Zn on the Si site at the (110) twin boundary in MnP-type NiSi (ground-state solute position, one solute per 0.68 nm² of boundary) was studied in r²SCAN, where its shortest Zn–Ni interatomic distance involving the solute equals 2.40 angstrom, its shortest Zn–Si interatomic distance involving the solute equals 2.49 angstrom, its net Bader charge of the Zn solute equals 0.32 e and its zinc solute atomic volume from Voronoi analysis equals 12.6 Å³.